First-principles data

D019 Ti3Sn, Mn_Sn, 16.7% Mn-doped | DFT-r2SCAN (remark: doubtful: the cells may be in different spin or electronic states, so their differences needn't come from the stated change) | lattice constant a 5.865 Å | lattice constant c 4.789 Å | mean distance from the doped site to its 12 nearest neighbours 2.883 Å | change in volume per atom 0.032 %
cubic intermetallic Fe3Ir in #225, Co_Fe (next to 8 Fe), 1 of 24 replaced | DFT-r2SCAN | lattice constant a 5.880 Å | mean distance from the doped site to its 8 nearest neighbours 2.538 Å | change in volume per atom -0.023 %
trigonal intermetallic YNiSn in #157 | DFT-r2SCAN | lattice constant a 7.246 Å | lattice constant c 3.926 Å
rutile-type IrO2 | DFT-r2SCAN | lattice constant a 4.507 Å | lattice constant c 3.178 Å; vs experiment: a = 4.5, c = 3.15 Å (C4 (rutile) type)
ferroelectric LiNbO3, Ga_Li, 1 of 8 replaced | DFT-r2SCAN | lattice constant a 5.143 Å | lattice constant c 13.94 Å | mean distance from the doped site to its 6 nearest neighbours 2.015 Å | change in volume per atom 0.621 %
Mo2S2SeTe in P3m1 | r2SCAN+D3(BJ) | lattice constant a 3.289 Å | lattice constant c 12.87 Å
monoclinic intermetallic AgInSn in #10 | DFT-r2SCAN | lattice constant a 6.857 Å | lattice constant b 3.080 Å | lattice constant c 6.873 Å
rhombohedral Cd7STe6 in #160 | DFT-r2SCAN | lattice constant a 4.569 Å | lattice constant c 78.39 Å
tetragonal intermetallic La3Cu4Al4 in #121, Ni_Cu, 1 of 12 replaced | DFT-r2SCAN | lattice constant a 7.685 Å | lattice constant c 7.689 Å | mean distance from the doped site to its 4 nearest neighbours 2.452 Å | change in volume per atom -0.381 %
orthorhombic LaTaO4, Se_O (site 4 of 4), 6.25% Se-doped | DFT-HSE06 | lattice constant a 3.907 Å | lattice constant b 15.45 Å | lattice constant c 5.735 Å | mean distance from the doped site to its 2 nearest neighbours 2.551 Å | change in volume per atom 5.290 %
double perovskite Cs2NaCeCl6, Rb_Cs, 1 of 8 replaced | DFT-PBEsol | lattice constant a 10.85 Å | mean distance from the doped site to its 12 nearest neighbours 3.816 Å | change in volume per atom -0.230 %
Sn2GeSi2 in Imm2 | DFT-r2SCAN | lattice constant a 4.183 Å | lattice constant b 4.203 Å | lattice constant c 29.80 Å
VTe4, sheet | DFT-r2SCAN | lattice constant a 6.300 Å | height between the outermost atoms 3.317 Å
orthorhombic titanium carbide (Ti3C) in #71 | DFT-r2SCAN | lattice constant a 3.082 Å | lattice constant b 4.172 Å | lattice constant c 9.083 Å | density 4.425 g/cm³ | mean distance to the nearest neighbour 2.093 Å | shortest distance between two atoms 2.086 Å
MgZn7S5Se3 in P3m1, P substituting for S (site 5 of 5), 1 in 15 | DFT-r2SCAN | lattice constant a 3.894 Å | lattice constant c 25.74 Å | mean distance from the doped site to its 4 nearest neighbours 2.365 Å | change in volume per atom 0.106 %
Ga6As5Sb in P3m1 | DFT-r2SCAN | lattice constant a 4.062 Å | lattice constant c 19.92 Å